First-principles data

formula, symmetry, theory, result
CaYAgTe2Se, Cmcm, r2SCAN+rVV10, Ag 4d electron count per atom (filled states) 9.8; normalized first moment of the occupied Ag 4d projected density of states about the VBM -4.49 eV; Y 4d electron count per atom (filled states) 1.9; Te 5s electron count per atom (filled states) 1.8; normalized first moment of the occupied Te 5s projected density of states about the VBM -10.88 eV; Te 5p electron count per atom (filled states) 4.9
elpasolite-type (NH4)2NaFeF6, -, r2SCAN+U, Fe 3d electron count per atom (filled states) 5.5; normalized first moment of the occupied Fe 3d projected density of states about the VBM -4.93 eV; N 2p electron count per atom (filled states) 4.2; normalized first moment of the occupied N 2p projected density of states about the VBM -6.60 eV; H 1s electron count per atom (filled states) 0.4; normalized first moment of the occupied H 1s projected density of states about the VBM -6.62 eV
K2NaPuF6, "P21/c, No. 14", r2SCAN+U, K 3p electron count per atom (filled states) 6.0; normalized first moment of the occupied K 3p projected density of states about the VBM -13.76 eV; Pu 6d electron count per atom (filled states) 0.9; normalized first moment of the occupied Pu 6d projected density of states about the VBM -5.57 eV; Pu 5f electron count per atom (filled states) 5.2; normalized first moment of the occupied Pu 5f projected density of states about the VBM -0.40 eV
Sc3Cu4Ge2Si2, "Immm, No. 71", r²SCAN, Sc 3d electron count per atom (filled states) 1.9; Sc 3d-band center vs. E_F (occupied states) -2.24 eV; Cu 3d electron count per atom (filled states) 9.7; Cu 3d-band center vs. E_F (occupied states) -3.69 eV; Ge 4s electron count per atom (filled states) 1.5; Ge 4s-band center vs. E_F (occupied states) -9.32 eV
Y2WC2, "P42/mnm, No. 136", r²SCAN, Y 4d electron count per atom (filled states) 2.1; W 5d electron count per atom (filled states) 4.7; W 5d-band center vs. E_F (occupied states) -3.37 eV; C 2p electron count per atom (filled states) 3.3; C 2p-band center vs. E_F (occupied states) -3.61 eV
Cr(Se2O5)(SeO4), "Cc, No. 9", r²SCAN, Cr 3d electron count per atom (filled states) 3.9; normalized first moment of the occupied Cr 3d projected density of states about the VBM -3.05 eV; Se 4p electron count per atom (filled states) 1.8; normalized first moment of the occupied Se 4p projected density of states about the VBM -5.35 eV; O 2p electron count per atom (filled states) 4.7; normalized first moment of the occupied O 2p projected density of states about the VBM -3.02 eV
Hf2NbCo2, "Immm, No. 71", r²SCAN, Hf 5d electron count per atom (filled states) 3.0; Hf 5d-band center vs. E_F (occupied states) -2.21 eV; Nb 4d electron count per atom (filled states) 4.5; Nb 4d-band center vs. E_F (occupied states) -2.59 eV; Co 3d electron count per atom (filled states) 7.9; Co 3d-band center vs. E_F (occupied states) -2.21 eV
TaMnGaC, "P63mc, No. 186", r²SCAN, Ga 4p electron count per atom (filled states) 2.3; Ga 4p-band center vs. E_F (occupied states) -3.47 eV; C 2p electron count per atom (filled states) 3.4; C 2p-band center vs. E_F (occupied states) -4.97 eV
BaNi2Sn2, "C2/m, No. 12", r²SCAN, Sn 5p electron count per atom (filled states) 3.2; Sn 5p-band center vs. E_F (occupied states) -2.59 eV
Tl6AtBr5, "C2/m, No. 12", r2SCAN+rVV10, Tl 6s electron count per atom (filled states) 1.9; normalized first moment of the occupied Tl 6s projected density of states about the VBM -4.10 eV; Tl 6p electron count per atom (filled states) 0.8; At 6p electron count per atom (filled states) 5.1; normalized first moment of the occupied At 6p projected density of states about the VBM -1.40 eV; Br 4p electron count per atom (filled states) 5.4
K3Ce2NpN6, C2/m, r²SCAN, Np 6d electron count per atom (filled states) 1.9; normalized first moment of the occupied Np 6d projected density of states about the VBM -2.57 eV; Np 5f electron count per atom (filled states) 3.7; normalized first moment of the occupied Np 5f projected density of states about the VBM -1.36 eV; N 2p electron count per atom (filled states) 3.9; normalized first moment of the occupied N 2p projected density of states about the VBM -1.61 eV
CeP2O7, "P212121, No. 19", r²SCAN, O 2p electron count per atom (filled states) 4.9; normalized first moment of the occupied O 2p projected density of states about the VBM -2.40 eV
LuBi3O4Cl4, "Amm2, No. 38", r2SCAN+rVV10, Bi 6p electron count per atom (filled states) 1.3; normalized first moment of the occupied Bi 6p projected density of states about the VBM -3.47 eV; O 2p electron count per atom (filled states) 5.0; normalized first moment of the occupied O 2p projected density of states about the VBM -2.59 eV; Cl 3p electron count per atom (filled states) 5.5; normalized first moment of the occupied Cl 3p projected density of states about the VBM -1.76 eV
Ta5Ru6Rh, "Immm, No. 71", r²SCAN, Ta 5d electron count per atom (filled states) 3.7; Ta 5d-band center vs. E_F (occupied states) -3.49 eV; Ru 4d electron count per atom (filled states) 7.3; Ru 4d-band center vs. E_F (occupied states) -3.16 eV; Rh 4d electron count per atom (filled states) 8.2; Rh 4d-band center vs. E_F (occupied states) -2.96 eV
CaPdAu2, P4/mmm, r²SCAN, Pd 4d electron count per atom (filled states) 9.6; Pd 4d-band center vs. E_F (occupied states) -2.79 eV; Au 5d electron count per atom (filled states) 9.8; Au 5d-band center vs. E_F (occupied states) -4.84 eV
C11H8FN3O, Pc, r2SCAN+rVV10, N 2p electron count per atom (filled states) 3.4; normalized first moment of the occupied N 2p projected density of states about the VBM -4.82 eV; F 2p electron count per atom (filled states) 5.3; normalized first moment of the occupied F 2p projected density of states about the VBM -6.09 eV
Zr2VGe2, "P4/mbm, No. 127", r²SCAN, Zr 4d electron count per atom (filled states) 3.2; Zr 4d-band center vs. E_F (occupied states) -2.38 eV; V 3d electron count per atom (filled states) 3.8; V 3d-band center vs. E_F (occupied states) -1.55 eV; Ge 4s electron count per atom (filled states) 1.3; Ge 4s-band center vs. E_F (occupied states) -9.45 eV
CoPd3, "P4/mmm, No. 123", r²SCAN, Co 3d electron count per atom (filled states) 7.6; Co 3d-band center vs. E_F (occupied states) -2.84 eV; Pd 4d electron count per atom (filled states) 9.3; Pd 4d-band center vs. E_F (occupied states) -2.81 eV
KNaCa2Cl6, "R3, No. 146", r2SCAN+rVV10, K 3p electron count per atom (filled states) 6.0; normalized first moment of the occupied K 3p projected density of states about the VBM -10.80 eV; Cl 3p electron count per atom (filled states) 5.8; normalized first moment of the occupied Cl 3p projected density of states about the VBM -0.85 eV
CaU3Ti8O24, "P-1, No. 2", r2SCAN+U, U 6d electron count per atom (filled states) 1.4; normalized first moment of the occupied U 6d projected density of states about the VBM -4.97 eV; U 5f electron count per atom (filled states) 2.6; normalized first moment of the occupied U 5f projected density of states about the VBM -2.00 eV; Ti 3d electron count per atom (filled states) 1.9; normalized first moment of the occupied Ti 3d projected density of states about the VBM -4.85 eV
C38H16Cl8O4S4, "P-1, No. 2", r2SCAN+rVV10, C 2p electron count per atom (filled states) 2.6; normalized first moment of the occupied C 2p projected density of states about the VBM -5.99 eV; H 1s electron count per atom (filled states) 0.7; normalized first moment of the occupied H 1s projected density of states about the VBM -6.94 eV; O 2p electron count per atom (filled states) 4.6; normalized first moment of the occupied O 2p projected density of states about the VBM -4.47 eV
BiIn2AlS6, C2/c, r2SCAN+rVV10, Al 3p electron count per atom (filled states) 1.6; S 3p electron count per atom (filled states) 4.7; normalized first moment of the occupied S 3p projected density of states about the VBM -2.30 eV
PbTaSe2, P-6m2, r²SCAN, Pb 6s electron count per atom (filled states) 1.8; Pb 6s-band center vs. E_F (occupied states) -8.31 eV; Pb 6p electron count per atom (filled states) 2.0; Ta 5d electron count per atom (filled states) 4.0; Ta 5d-band center vs. E_F (occupied states) -2.82 eV; Se 4p electron count per atom (filled states) 4.4
LaBO3, Ama2, r²SCAN, O 2p electron count per atom (filled states) 4.8; normalized first moment of the occupied O 2p projected density of states about the VBM -2.57 eV